Q: What does r2SCAN give for Cu₂ZnSnS₄ (CZTS) in I4̄, tetragonal?
A: The a is 5.415 Å and the cell length c is 10.82 Å.
As measured, it has a = 5.436 Å (tetragonal).

Task: estimate the PBEsol result for a sheet of BiSbSeTe₂.
Answer: VBM depth below vacuum 5.13 eV

Task: estimate the HSEsol result for a (001) film of PSnSr (slab thickness of about 9 Å, indexed in the ordered cell, Sn atoms nearest the surface replaced with In).
Answer: VBM depth below vacuum 5.05 eV

Task: estimate the vdW-DF result for the (11-20) surface of AlCu in R-3m (5.6 Å film).
Answer: near-Fermi-level density of states (DOS, window half-width ≈ 0.2 eV) 0.426 states/eV per atom